First-principles data

According to DFT (r2SCAN), MnCoP (Pnma) has a density of 7.10 g/cm³, an energy above competing phases of -103 meV/atom, a cohesive energy of 4.42 eV/atom and a states at Fermi level of 0.29 per eV per atom.
According to r²SCAN+rVV10, Y2MoO3(SeO3)3 (P-1) has a density of 5.01 g/cm³, an energy above competing phases of -31 meV/atom and a cohesive energy of 5.29 eV/atom.
According to r²SCAN+U, iron oxide (Fe10O11) (P-1, No. 2) has a density of 5.57 g/cm³ and an energy above competing phases of 41 meV/atom.
At the r²SCAN+rVV10 level, La2Sc2O (P4/mmm) shows a density of 5.35 g/cm³, an energy above competing phases of 3 meV/atom, a cohesive energy of 5.26 eV/atom and a states at Fermi level of 0.64 per eV per atom.
According to DFT (r2SCAN), Al2GeSe (I-42d, No. 122) has a density of 3.61 g/cm³, an energy above competing phases of 13 meV/atom and a cohesive energy of 3.84 eV/atom.
According to DFT (r2SCAN), NdFe4Sb12 (Im-3) has a density of 7.86 g/cm³, an energy above competing phases of 63 meV/atom and a states at Fermi level of 0.21 per eV per atom.
At the DFT (r2SCAN) level, barium vanadium oxide (Ba2V2O7) (P-1, No. 2) shows a density of 4.50 g/cm³, an energy above competing phases of -19 meV/atom and a cohesive energy of 6.08 eV/atom.
According to DFT (r2SCAN), Ti2Re (P-3m1) has a density of 9.97 g/cm³, an energy above competing phases of 4 meV/atom and a states at Fermi level of 0.85 per eV per atom.